First-principles data

Within DFT-r2SCAN, AgGa2O2(PO4) in C2/c is found to have an energy above hull of 75 meV/atom, a cohesive energy of 4.78 eV/atom and a density of 4.90 g/cm³.

ScMnRh₂ in #123 was studied in DFT-r2SCAN, where its plasma frequency equals 4.93 eV, its rms Fermi velocity equals 6.35 ×10⁵ m/s, its resistivity times mean free path equals 13.5 ×10⁻¹⁶ Ω m², its lowest plasma frequency equals 4.85 eV, its highest plasma frequency equals 4.97 eV and its resistivity times mean free path along best axis equals 13.1 ×10⁻¹⁶ Ω m².

Within DFT-r2SCAN, Ti₈CN₄ in #166 is found to have a shear modulus of 109 GPa, a Young's modulus of 279 GPa, a Poisson ratio of 0.27, a density of 4.94 g/cm³, a hydrostatic bulk modulus of 206 GPa and a universal anisotropy index of 0.48.

TiZn₂ in #227 was studied in DFT-r2SCAN (remark: metallic, and in good metals electrons carry most of the heat), where its bulk over shear modulus equals 1.51, its longitudinal sound speed equals 5.79 km/s, its transverse sound speed equals 3.43 km/s, its mean sound speed equals 3.80 km/s, its Debye temperature equals 462 K and its minimum lattice thermal conductivity equals 1.2 W/(m K).

Within r2SCAN+U+rVV10, HgVBr₂ in #13 is found to have a volume of 28.0 Å³ per atom.

Within DFT-r2SCAN, Mg₂Zn in #180 is found to have a reflectance (450 nm) of 84 %, a reflectance (550 nm) of 85 %, a reflectance (633 nm) of 85 % and a reflectance (650 nm) of 85 %.

Fe₄Al₁₁ in #2 was studied in DFT-r2SCAN, where its formation energy equals -0.21 eV per atom.

DyHg₂ in #191 was studied in DFT-r2SCAN (remark: 4f moments left out), where its log moment slope with log volume equals -1.00 and its hydrostatic bulk modulus equals 72.2 GPa.

Within DFT-r2SCAN, Fe₃Ir in #166 is found to have a sizes of spin moments (with spin-orbit coupling, Fe) of 3.00 μB, a sizes of spin moments (with spin-orbit coupling, Ir) of 0.81 μB and a net spin moment (with spin-orbit coupling) of 9.44 μB per formula unit.

Within DFT-HSE06, C₉H₁₁BrN₂O₃ in #2 is found to have a calculated least direct gap of 4.29 eV and a calculated band gap with spin-orbit coupling of 4.24 eV.

Ta3Fe7NiPt in P3m1 was studied in DFT-r2SCAN, where its bulk modulus equals 182 GPa.

Within DFT-r2SCAN, ordered Zr₁.₅Ti₀.₅As in #71 is found to have a states at the Fermi level per eV per atom of its element (Zr 4d) of 0.51, a states at the Fermi level per eV per atom of its element (Ti 3d) of 0.51, a states at the Fermi level per eV per atom of its element (As 4s) of 0.006 and a states at the Fermi level per eV per atom of its element (As 4p) of 0.056.

Mn₃Pd₅ in #123 was studied in DFT-r2SCAN, where its electrons per atom (filled shells, Mn 3d) equals 5.4, its band centre from the Fermi level (filled shells, Mn 3d) equals -3.40 eV, its electrons per atom (filled shells, Pd 4d) equals 9.4 and its band centre from the Fermi level (filled shells, Pd 4d) equals -2.99 eV.

Within r2SCAN+rVV10, BaCuBr4 in I-4m2 is found to have a volume of 36.0 Å³ per atom.

Within DFT-r2SCAN, La2ScZn in Imm2 is found to have an electrons per atom (filled shells, Zn 3d) of 9.9 and a band centre from the Fermi level (filled shells, Zn 3d) of -7.12 eV.

Zr3Fe4Ge2Si2 in Immm was studied in DFT-r2SCAN, where its field gradient Vzz (Fe) equals -4.37 ×10²¹ V/m², its field gradient's asymmetry (Fe) equals 0.18, its field gradient Vzz (Ge) equals 7.91 ×10²¹ V/m², its field gradient's asymmetry (Ge) equals 0.34, its quadrupole coupling size (Ge) equals 37.5 MHz and its highest NQR line (Ge) equals 6.19 MHz.

Na₂SnBr₅ in #63 was studied in r2SCAN+rVV10, where its resistivity times mean free path along worst axis equals 775 ×10⁻¹⁶ Ω m².

Within DFT-r2SCAN, Rb2Mg2TeO6 in C2/m is found to have an electron effective mass of 0.49 electron masses.

Within DFT-r2SCAN, Hf₄MnIr₃ in #139 is found to have a mean Bader charge (Hf) of 1.66 e, a mean Bader charge (Mn) of -0.56 e and a mean Bader charge (Ir) of -2.03 e.

Hf₃Ir₂Sn₃ in #189 was studied in DFT-r2SCAN, where its states at the Fermi level per eV per atom of its element (Hf 5d) equals 0.62, its states at the Fermi level per eV per atom of its element (Ir 5d) equals 0.47, its states at the Fermi level per eV per atom of its element (Sn 5s) equals 0.051 and its states at the Fermi level per eV per atom of its element (Sn 5p) equals 0.23.

ordered Ge₀.₄₃₇₅Si₀.₅₆₂₅ in #1 was studied in DFT-r2SCAN, where its energy above hull equals 9 meV/atom, its cohesive energy equals 4.31 eV/atom and its density equals 3.73 g/cm³.

Within DFT-r2SCAN, LuB₂C₂ in #127 is found to have an elastic constant (C11) of 547 GPa, an elastic constant (C12) of 253 GPa, an elastic constant (C13) of 30.2 GPa, an elastic constant (C33) of 250 GPa, an elastic constant (C44) of 86.6 GPa and an elastic constant (C66) of 177 GPa.

CsCuZn₂Cl₆ in #15 was studied in r2SCAN+rVV10, where its formation energy equals -1.43 eV per atom.

Ca₃Ga₃Si in #12 was studied in DFT-r2SCAN, where its volume equals 23.5 Å³ per atom.